First-principles data

Ga3TlN4 (100) surface (I-42m) by r2SCAN => specific surface energy 1.76 J/m²